{"formula": "rhombohedral Ge2Si3C2", "sg": "No. 160", "xc": "r²SCAN", "lowest ω_opt(Γ) (< 0 if imaginary) [cm⁻¹]": 59.03}
{"formula": "GaAlN2", "sg": "P3m1", "case": "at 12 GPa", "xc": "PBEsol", "V/N [A^3/atom]": 10.3}
{"formula": "Be2CdZnO4", "sg": "P3m1", "xc": "GAM", "remark": "without LO-TO splitting", "ω_max(Γ) [cm⁻¹]": 883}
{"formula": "orthorhombic NiAu2Zn", "sg": "No. 47", "xc": "r²SCAN", "E_form [eV/atom]": -0.07}
{"formula": "Ba2TiPbO6", "sg": "Amm2", "xc": "HSE06", "calculated lowest direct band-gap energy E_dir [eV]": 2.553}
{"formula": "orthorhombic RbSc2Cl7", "sg": "No. 65", "case": "-1.5% biaxial strain in the (001) plane", "xc": "PBEsol", "strain energy Es [meV per atom]": 3.814, "avg. in-plane stress (+ = tension) [GPa]": -1.642}
{"formula": "monoclinic WNi2Pd2", "sg": "No. 8", "xc": "HSE06", "density of states N(E) averaged over approximately EF ± 0.4 eV [states/eV per atom]": 0.514, "shear modulus (VRH average) [GPa]": 84.81, "modulus of elasticity (Hill average) [GPa]": 227.1, "highest Γ-point phonon frequency of the simulation cell [cm⁻¹]": 245.7, "mixing enthalpy with respect to I4/m WPd4 and I4/m WNi4 [meV per atom]": 49.23, "Poisson's ratio (Voigt–Reuss–Hill average)": 0.339}
{"formula": "orthorhombic MgAlB4", "sg": "No. 71", "xc": "r2SCAN+D3(BJ)", "density of states N(E) averaged over approximately EF ± 0.2 eV [states/eV per atom]": 0.120}
{"formula": "trigonal SrAl2C2", "sg": "No. 164", "case": "+1.6% biaxial strain in the (0001) plane", "xc": "PET-OMat-S (machine-learned potential)", "strain energy Es [meV per atom]": 5.950, "avg. in-plane stress (+ = tension) [GPa]": 3.900}
{"formula": "cubic Fe3Ge", "sg": "No. 223", "xc": "HSE06", "net spin moment [μB/atom]": 2.10, "lab value": "Fe3Ge (Ni3Sn type (D019), P63/mmc): saturation moment per atom = 1.65 μB (extrapolated to 0 K)"}
{"formula": "orthorhombic ZrHfNiSi3", "sg": "No. 38", "xc": "HSEsol", "V/N [A^3/atom]": 15.9}
{"formula": "monoclinic Au4PdIn", "sg": "No. 12", "xc": "PET-OMat-S (machine-learned potential)", "bulk elastic modulus [GPa]": 124}